Simulation summary

Calculations on the reaction Ta(NMe2)5 → C10H29N5Ta* + H* (by C-H scission; Ta(NMe2)5 = pentakis(dimethylamido)tantalum) at a full inhibitor layer of aniline (bound by aniline → C6H6N* + ½ H2; 1.9 per nm²), less one molecule per cell, on bare (0001) face of ruthenium (surface cell area 1.57 nm²) with rev-vdW-DF2//r2SCAN+rVV10 (remark: not checked against measurements) yield a transition-state energy referenced to the reactants at infinite separation of -0.58 eV, an activation barrier from the adsorbed state of 0.50 eV, a transition-state energy difference between the inhibited and uninhibited surfaces (inhibited − uninhibited, each at its best site) of 0.88 eV and an E(adsorbed products) − E(separated reactants) of -1.44 eV. Calculations on rutile TiO2 with 2 Al for Ti and 1 O vacancy in 16 formula units (lowest arrangement found, (101) film strained 50% of the way to the lattice of IrO2, space group P1, the ideal rutile cell's axes) with DFT (PBEsol) (remark: the same calculation in r2SCAN+rVV10 missed its lab check; the rutile cell can't hold a distortion that may lower it; functionals give different space groups; for one orientation of the dopants; the cell is polar, so this may be a frozen ferroelectric's response; r2SCAN+rVV10 missed a lab check of how strain shifts anatase's soft mode; undoped rutile TiO2 comes out much too soft) yield a wavenumber of the soft transverse optical phonon polarised along a of 74 1/cm, a frequency of the soft mode polarized along b of 74 1/cm, a polar soft-mode frequency ωSM along c of 58 1/cm, a soft-mode share of the a-axis lattice permittivity of 0.41, a soft-mode fraction of the ionic dielectric tensor component ε_ion,bb of 0.36 and a fraction of the c-axis ionic permittivity due to the soft mode of 0.69. With PBE0-D3(BJ)//ωB97X-D3(BJ), we obtain for the gas-phase dissociative ionization e⁻ + Co(MeCp)(CO)2 → Co(MeCp)(CO) + CO⁺ + 2 e⁻ (remark: not checked against measurements; the double hybrid and the other functionals disagree) a thermochemical reaction threshold ΔE(0 K) of 15.38 eV. Calculations on Pca21-phase HfO2 doped with 3.12% Y and 3.12% Gd (cation-site basis) and containing 1.56% compensating O vacancies (O-site basis) (no applied stress, one SQS realization with cell contents Hf30YGdO63) with r2SCAN meta-GGA yield a mean static k value at fixed strain of 21.8, a long-axis (a) static dielectric constant, strain-clamped of 19.3, a κ along b (static, fixed strain) of 23.2 and a static dielectric constant along the polar c axis at fixed strain of 22.9. Calculations on substitutional Cl on the O site in amorphous In-Ga-O (In:Ga = 1:5) (at the oxygen site with four gallium nearest neighbours at 1.89, 1.93, 2.06 and 2.28 Å prior to defect formation) with DD-PBE0 (remark: a learned potential made the glass; not checked against measurements; one site in one model; includes a lasting rearrangement of the glass; a lower form of another sort isn't counted) yield a (+/-) thermodynamic transition level below the conduction band edge of -0.21 eV. With RPBE//r2SCAN+rVV10, we obtain for the reaction NH2(surface) + HF(g) → F(surface) + NH3(g) on GaN(0001) with 75% of the surface Ga atoms terminated by NH2 and 25% by NH3, after replacement of 8.6 NH2/nm² with F (1.05 nm² supercell) (remark: not checked against measurements; the polar slab has an unscreened field) a coverage-averaged reaction energy, 0 → this coverage of -1.06 eV and a mean energy change of the reaction on going from 5.7 nm⁻² to this coverage of -0.68 eV. With HSE06 at r2SCAN's lattice, we obtain for Ge on Si's site next to Si on N's site in β-Si3N4 (P63/m) (charge +3, Cs symmetry, local vibrational mode: the 3rd highest of 4, mostly of atoms other than the defect's Si, in a phonon gap) (remark: its lab check passed, but had no case like this; may lie within the host's longitudinal optical band) a harmonic vibrational frequency of 767 1/cm. With optB86b-vdW, we obtain for an antiparallel bilayer of HfS2 in AbC AcB stacking (at +2% biaxial strain, sites lettered from the bottom, anions in capitals) (remark: not checked against measurements) a potential step (top vacuum minus bottom vacuum) of 25.7 mV, an interlayer shear mode (SM) frequency for rigid layers of 13.5 1/cm, an interlayer breathing mode of rigid layers of 31.0 1/cm and an electrostatic potential offset Δφ of the upper layer relative to the lower (averaged over atomic positions) of 19.3 mV. With harmonic transition-state theory on optB88-vdW//rev-vdW-DF2, we obtain for the reaction CH3CH(CH2)CH3* → CH3CH(CH2)CH2* + H* on Al/Ir-terminated IrAl(110) (remark: the same calculation in rev-vdW-DF2 missed its lab check on barriers) a log10(kf/s⁻¹) at 200 °C of 6.9, a log10(kf/s⁻¹) at 300 °C of 7.8, a log10(kf/s⁻¹) at 400 °C of 8.5 and a 300 °C reverse rate constant per site at unit coverages, log10(k/s⁻¹) of 5.5. With r2SCAN meta-GGA, we obtain for interstitial B in zinc-blende SiGe (F-43m) (an ordered alloy, net spin 1 μB at charge 0 and 0 μB at charge -1, in a metastable form at charge -1) (remark: one charge is never the lowest (negative U); this method missed its lab check) a (0/-) thermodynamic transition level above the valence band edge of 0.72 eV and a (0/-) thermodynamic transition level below the conduction band edge of 0.06 eV. With B2GP-PLYP-D3(BJ)//ωB97X-D3(BJ), we obtain for the process e⁻ + Zr(NH2)2 → Zr(NH2)⁻ + NH2 (DEA, gas phase) (remark: not checked against measurements; a ground state's spin is unsure; spin-contaminated) a thermochemical reaction threshold ΔE(0 K) of 3.87 eV. With HISS, we obtain for an S vacancy near the interface of amorphous HfO2 on monolayer MoS2 (in monolayer MoS2, 1.5 Å from interface 2, coordinated by 3 Mo) (remark: one site in one model; a broken-symmetry spin state; the same calculation in HSE06 missed its lab check) a U_eff = E(q+1) + E(q−1) − 2E(q) at q = 0 of 1.01 eV and a U_eff = E(q+1) + E(q−1) − 2E(q) at q = -1 of 0.70 eV. Calculations on a Si dangling bond (backed by two Si and one Ge, a centre of the Pb family) near the interface of SiO2 on Si0.5Ge0.5(001) strained to Si (0.9 Å into the Si0.5Ge0.5 from interface 1, total charge +1, reaction: Si-H + H in a bond of the channel → bare Si + H2) with HISS (remark: one path at one site in one model; the same calculation in HSE06 missed its lab check) yield an Ea,fwd of 1.59 eV, an activation energy of the reverse reaction of 0.85 eV and a reaction energy (negative = exothermic) of 0.74 eV. With ωB97M-V//ωB97X-D3(BJ), we obtain for ion-pair production in the gas phase (e + AlH3(CO) → CO⁺ + AlH3⁻ + e) (remark: not checked against measurements) a thermochemical reaction threshold ΔE(0 K) of 14.35 eV. Calculations on wurtzite AlN doped with 8.33% Y on the cation sites ((0001) film, in-plane biaxial strain -2%, a single quasi-random Al44Y4N48 configuration) with DFT (PBEsol) (remark: the same calculation in r2SCAN+rVV10 missed its lab check) yield a k_t² of 5.7 %. Calculations on a vacuum-separated ZrO2 (110) slab containing 4 cation layers and constructed from the monoclinic structure (space group P21/c) (without adsorbed species) with one-shot HSE06 on r2SCAN+rVV10 orbitals and geometries (remark: this method missed its lab check; the k-mesh can miss a band edge) yield an ionisation potential from the bulk valence band maximum averaged over the two faces of 6.89 eV.